Computed values

ωB97X-D3(BJ) predicts that gaseous Rh(CO)3⁻ (singlet, anion of: tricarbonylrhodium) has a zero-point energy of 0.608 eV, a lowest harmonic vibrational wavenumber of 23 cm^-1 and a highest harmonic vibrational frequency of 2058 cm^-1.
DFT (LDA) predicts that BeO (wurtzite), Zn content 50% of cation sites (0 GPa, Be24Zn24O48 quasirandom supercell, single configuration) (remark: not checked against measurements) has a κ⊥ (static, perpendicular to c, fixed strain) of 8.43, a κ33 (static, fixed strain) of 9.17, an ε∞ perpendicular to c of 3.78 and an extraordinary component of the high-frequency dielectric tensor, E ∥ c of 3.87.
r2SCAN-D4//ωB97X-D3(BJ) gives gaseous GaMe(iBu) (name: isobutyl(methyl)gallium) (remark: not checked against measurements) an IE_v of 6.77 eV, an adiabatic ionization energy (AIE) of 5.72 eV, a vertical EA of 0.47 eV, an EA (adiabatic) of 0.98 eV and an anion vertical detachment energy of 1.27 eV.
scalar-relativistic LDA predicts that an isolated Fe⁰–Ag⁰ atom pair (lowest-lying state found, measured from the free-atom dissociation limit) (remark: not checked against measurements) has a V(r = 1.3 Å) of 31.43 eV, a V(r = 1.4 Å) of 19.62 eV, a V(r = 1.5 Å) of 12.07 eV, a V(r = 1.6 Å) of 7.001 eV, a V(r = 1.8 Å) of 1.330 eV and a V(r = 2 Å) of -1.006 eV.
HSE06 (partly with r2SCAN force constants) + T-matrix and Boltzmann transport gives the Fe(Al) defect in sapphire (aluminum oxide) (charge state +2, 3 unpaired electrons, free-carrier scattering neglected, defect concentration 1 × 10²⁰ cm⁻³) (remark: the same calculation in r2SCAN missed its lab check on dopants that give free carriers; the defect's scattering is probably a little low; leaves out scattering by the defect's spin or reorientation) a phonon thermal conductivity normal to the c-axis at room temperature of 31.4 W/m-K and a phonon thermal conductivity parallel to the c-axis at room temperature of 33.0 W/m-K.
DFT-r2SCAN gives an O atom (bonded to 2 In, 1 Ga and 1 Zn; 3.04 Å from the defect) at interstitial H (charge -1; as H on metal; nearest metals Ga at 1.7 Å, In at 2.0 Å, In at 2.4 Å, In at 3.2 Å and Ga at 3.4 Å) in amorphous InGaZnO4 with a low mass density of 4.75 g cm⁻³ (remark: not checked against measurements; a learned potential made the glass; usually not the lowest form at this charge; without the cell's charged background, about 0.2 eV higher per unit of positive charge; with the core hole its sign may differ) an initial-state O 1s core-level binding energy shift relative to the O average in the defect-free film of -0.09 eV and an initial-state chemical shift of the O 1s XPS binding energy from the same atom's defect-free value of 0.02 eV.
r2SCAN+rVV10 gives lanthanum-doped ZrO2, monoclinic P21/c polymorph, 6.25% cation-site substitution, 1.56% of O sites vacant as compensation (coherent with the (111) plane of the polar phase at -3% biaxial strain, in its own most stable orientation, one SQS supercell (Zr30La2O63)) (remark: not checked against measurements) a minimum pseudocubic lattice parameter of 5.137 angstrom, a bpc (apc ≤ bpc ≤ cpc) of 5.143 angstrom and a largest pseudocubic lattice parameter of 5.282 angstrom.
HSE06 at r2SCAN's lattice predicts that the Sn(Hf)–N(i) pair in monoclinic hafnia (space group #14) (charge +3, C1 symmetry, local vibrational mode: the highest of 2) (remark: its lab check passed, but had no case like this; the structure may be metastable in r2SCAN) has a harmonic wavenumber for a supercell of 96 lattice sites with single-k-point sampling of 1102 cm^-1.